We ran DFT (r2SCAN) on an O atom (bonded to 2 In and 2 Zn; 3.48 Å from the defect) at interstitial H (charge -1; as a hydroxyl; nearest metals Zn at 2.3 Å, In at 2.6 Å, Ga at 2.8 Å, In at 2.9 Å and Zn at 3.0 Å) in amorphous In-Ga-Zn-O (In:Ga:Zn = 5:1:3) (remark: not checked against measurements; a learned potential made the glass; it may ionize in a larger cell; metals trap two of the electrons, and in HSE06 such forms are almost never as stable as charge +1; without the cell's charged background, about 0.2 eV higher per unit of positive charge; with the core hole its sign may differ) and found that its initial-state ΔBE(O 1s) vs. the O mean in the defect-free film is 0.13 eV and its initial-state ΔBE(O 1s) vs. the same atom without the defect is -0.16 eV.

When the reaction 1/2 [RhCl(PF3)2]2(g) + 1/4 N2H4(g) → Rh(s) + 2 PF3(g) + 1/4 N2(g) + HCl(g) is calculated with ωB97M-V with measured sublimation enthalpies (remark: this method missed its lab check), the enthalpy of reaction at 298 K is 0.45 eV.

We ran DFT (r2SCAN) on a Zn atom (neighbours O at 1.88, 1.96 and 1.97 Å; nearest metal Zn at 2.87 Å; 2.32 Å from the defect) at an O vacancy with one H 4.1 Å away (charge 0; as H on metal; the missing O was bonded to 1 In, 1 Ga and 1 Zn; the metals nearest to the vacant site are In at 2.2 Å, Zn at 2.3 Å, In at 2.5 Å, Zn at 2.5 Å and Zn at 3.2 Å) in melt-quenched amorphous InGaZnO<sub>4</sub> (quench rate 3 K/ps) (remark: not checked against measurements; a learned potential made the glass; the structure isn't a minimum in HSE06; it may ionize in a larger cell; the isotropic part lacks core polarization; this form is never the stable one in HSE06) and found that its isotropic ⁶⁷Zn hyperfine coupling constant is 46.4 MHz, its principal ⁶⁷Zn hyperfine coupling constant of smallest magnitude is 44.0 MHz, its ⁶⁷Zn hyperfine coupling A<sub>yy</sub> (intermediate-magnitude principal value) is 44.3 MHz and its ⁶⁷Zn hyperfine principal value (largest in magnitude) is 50.7 MHz.

When an adlayer of CHC on Al/Cu-terminated η2-CuAl(001) (axes b < c < a) (1.23 nm² cell) is calculated with rev-vdW-DF2, the work function at a coverage of 0.8 per nm² is 3.99 eV and the average Bader charge per adsorbate at a coverage of 0.8 nm⁻² is -1.06 e.

We ran rev-vdW-DF2 with HSE06 band edges on the Ar interstitial (Ar<sub>i</sub>) in zincblende BP (F-43m) (atoms exchanged with reservoirs of the pure elements) (remark: a lower state may be missing; not checked against measurements) and found that its formation energy with the Fermi level at midgap is 11.80 eV and its lowest-formation-energy charge state at midgap is 0.00 e.

When the reaction O-SiH2(NEt2)* + H2 → O-SiH3* + HNEt2 (co-reactant's ligand exchange; following O-H* + SiH2(NEt2)2 → O-SiH2(NEt2)* + HNEt2; the grafted Si is bonded to one O of the surface) on SiO<sub>2</sub>(101) (α-cristobalite, 4.9 single silanols/nm²) (calculated in a cell of 1.63 square nanometers) is calculated with transition-state theory on rev-vdW-DF2//r2SCAN+rVV10 (remark: r2SCAN+rVV10 missed its lab check on barriers; a lower path may exist), the log10(r/s⁻¹) per free site from the gas at 1 Torr and 100 °C is -21.3, the log10(r/s⁻¹) per free site from the gas at 1 Torr and 200 °C is -16.0, the log10(r/s⁻¹) per free site from the gas at 1 Torr and 300 °C is -12.5 and the log10(r/s⁻¹) per free site from the gas at 1 Torr and 400 °C is -10.1.

When a regular Hf-O bond near the interface of monoclinic HfO2(001) on amorphous SiO2 (0.1 Å into the monoclinic HfO2 from interface 2, total charge 0, reaction: among the atoms of Hf-O + H2, a step that breaks Si-O and H-H and forms Si-H, Si-O and O-H) is calculated with r2SCAN+rVV10 + transition-state theory with a kT/h prefactor (remark: one path at one site in one model; a more direct path may be much lower; not checked against measurements), the log10 k<sub>f</sub> (k<sub>f</sub> in s⁻¹, ZPE-corrected) at 125 °C is -16.3, the log10 k<sub>f</sub> (k<sub>f</sub> in s⁻¹, ZPE-corrected) at 400 °C is -4.2, the zero-point-corrected log10 of the reverse reaction rate in s⁻¹ at 125 °C is 4.3 and the zero-point-corrected log10 of the reverse reaction rate in s⁻¹ at 400 °C is 8.0.

When a Zn atom (bonded to 5 O; 2.36 Å from the defect) at interstitial H (charge -1; as a hydroxyl; nearest metals Zn at 2.1 Å, Zn at 2.4 Å, In at 2.7 Å, In at 2.8 Å and In at 2.9 Å) in amorphous In-Zn oxide (In:Zn = 2:1) is calculated with DFT (r2SCAN) (remark: not checked against measurements; a learned potential made the glass; it may ionize in a larger cell; metals trap two of the electrons, and in HSE06 such forms are almost never as stable as charge +1; without the cell's charged background, about 0.2 eV higher per unit of positive charge; with the core hole its sign may differ), the initial-state ΔBE(Zn 1s) vs. the Zn mean in the defect-free film is 0.06 eV and the initial-state ΔBE(Zn 1s) vs. the same atom without the defect is 0.12 eV.

When gaseous RhO(CH2CHCH2)(CO)2 is calculated with PW6B95-D3(BJ)//ωB97X-D3(BJ) (remark: a species has a lower, rearranged form), the singlet–triplet gap (E<sub>T</sub> − E<sub>S</sub>) is 32.6 kJ/mol.

When a Pt atom (bonded to 4 C, and to 4 Mo of the surface) of intact adsorbed Pt(MeCp)Me3 on clean Mo(110) (adsorbate coverage of 0.89 per nm²) is calculated with r2SCAN ΔSCF on r2SCAN+rVV10 geometries (remark: not checked against measurements; partly dissociated, with a bond stretched by over 18%; less sure for a transition metal in a compound), the core-level Pt 4f7/2 binding-energy shift (relative to Pt bonded to 8 C in gaseous Pt(MeCp)Me3, after adding the adsorbate-free surface's work function) is -1.46 eV, the initial-state part of the Pt 4f7/2 shift (relative to Pt bonded to 8 C in gaseous Pt(MeCp)Me3, after adding the adsorbate-free surface's work function) is 1.22 eV and the final-state (screening) part of the Pt 4f7/2 shift (relative to Pt bonded to 8 C in gaseous Pt(MeCp)Me3, after adding the adsorbate-free surface's work function) is -2.68 eV.

We ran hybrid DFT (HSE06) on an Ir atom occupying a Zr lattice site (Ir<sub>Zr</sub>) in m-ZrO<sub>2</sub> (total magnetization (μB): 0 for q = -1, 1 for q = -2) (remark: a lower electronic state was found; one charge is never the lowest (negative U); such energies were too low in their lab check) and found that its vertical photoionisation energy for electron release from charge state -2 is 3.83 eV.

When the reaction Si2H6(g) → SiH3* + SiH3* (dissociative adsorption; SiH3 goes to the N atom and SiH3 to the Al atom) at two bonded surface atoms (bare Al and bare N) on clean AlN(10-10) slab (calculated in a cell of 1.23 square nanometers) is calculated with RPBE//r2SCAN+rVV10 (remark: r2SCAN+rVV10 missed its lab check on barriers; a higher saddle may lie on the way; other bonds change too), the activation barrier from the start of the path is 0.11 eV, the E<sub>TS</sub> relative to the separated reactants is -0.99 eV and the backward energy barrier is 0.71 eV.

We ran r2SCAN+rVV10//rev-vdW-DF2 on Me-amd* → CH<sub>3</sub>NC(CH<sub>3</sub>)NCH<sub>2</sub>* + H* on Cu(111) (Me-amd: N,N'-dimethylacetamidinate) (remark: not checked against measurements) and found that its reaction energy with each species adsorbed separately is 0.46 eV.

We ran HSE06 ΔSCF on r2SCAN geometries on an O atom (neighbours Ga at 1.84 Å (which has 4 O), Ga at 1.84 Å (4 O), Ga at 1.96 Å (5 O); 2.37 Å from the defect) at an O vacancy (charge +2; the missing O was bonded to 3 Ga; nearest metals Ga at 2.1 Å, Ga at 2.3 Å, Ga at 2.7 Å, Ga at 2.7 Å and Ga at 3.8 Å) in amorphous In-Ga-O with In:Ga = 1:5 (remark: not checked against measurements; a learned potential made the glass; without the cell's charged background, about 0.2 eV higher per unit of positive charge) and found that its core-electron binding energy shift ΔCEBE of O 1s from the O mean in the defect-free film is 0.58 eV.

We ran r2SCAN+rVV10 on the band of the symmetric Hf-O stretch of O bonded to two Hf (one mode per cell) at the reacting site after the step O-H* + O-HfCl3* → (O)2HfCl2* + HCl (earlier: HfCl4 binds at O-H and loses Cl as HCl) on HfO<sub>2</sub> (amorphous, surface OH: 6.7 nm⁻²) (cell covering 1.2 square nanometres) (remark: such values missed their lab check in r2SCAN+rVV10; one small patch, and a learned potential made the glass; the product may have lower forms) and found that its harmonic wavenumber is 610 cm^-1 and its harmonic frequency of the deuterated isotopologue (D replacing H) is 616 cm^-1.

We ran DFT (PBEsol) on diffusion of the interstitial N along the coincidence interface of tetragonal MoSi2(110) with Ta-terminated WC-type TaN(0001) (matched at 4:9 surface cells, rotated by 0.1°, TaN strained by 2.8% and 2.5%) (remark: the same calculation in r2SCAN missed its lab check; an idealized interface) and found that its defect segregation energy with respect to bulk MoSi<sub>2</sub> (negative = bound) is -4.14 eV.